HSE06+SOC run on SrBiO2I (Cmcm), hole carriers finished: Seebeck coefficient at 900 K (doping 1e+18 per cm³) = 804 μV/K, Seebeck coefficient at 900 K (doping 1e+19 per cm³) = 606 μV/K, Seebeck coefficient at 900 K (doping 1e+20 per cm³) = 408 μV/K, Seebeck coefficient at 900 K (doping 1e+21 per cm³) = 211 μV/K